4H SiC(11-20) on R-3m Ba3P2O8(0001); r²SCAN+rVV10 with HSE06 band edges; VBO (film − the substrate) 3.38 eV; CBO (film − the substrate) -0.54 eV
rhombohedral Al$_{2}$O$_{3}$(01$\bar{1}$2) covered by orthorhombic AlGaN$_{2}$(010) [wurtzite (10-10)]; r²SCAN+rVV10 with HSE06 band edges; VBO (film − the substrate) 1.38 eV; CBO (film − the substrate) -2.43 eV